Computed values

Calculations on the reaction [C2H3O2]* + Mo(cht)(CO)3 → [C2H3O2]Mo(cht)(CO)2* + CO (Mo(cht)(CO)3 = tricarbonyl(cycloheptatriene)molybdenum) at a full inhibitor layer of acetic acid (bound by AcOH + OH* → C2H3O2* + H2O; 3.4 per nm²), less one molecule per cell, on a-SiO2 (4.1 OH/nm²) (simulation cell cross-section 1.45 nm²) with r2SCAN+rVV10 (remark: an unconfirmed saddle; one patch of a glass that a learned potential made; the slab has a lower form) yield a Bader charge of the reacting O atom at the transition state of -1.24 e, a Bader charge of the reacting Mo atom at the transition state of 1.43 e and a Bader charge of the reacting C atom at the transition state of 1.04 e.